At the r²SCAN+rVV10 level, (cyclopentadienyl)tris(dimethylamido)hafnium adsorbed on a full inhibitor layer of pivalic acid (bound by tBuCOOH → C5H9O2* + ½ H2; 3.8 per nm²) on bare Ru(0001) (1.57 nm² cell) shows a d<sub>min</sub>(H_molecule–H_inhibitor) of 2.16 Å, a z(Hf, precursor) − z(top heavy atom, undisturbed layer) of 3.9 Å and a sum of the Bader net atomic charges over the adsorbed molecule of 0.01 e.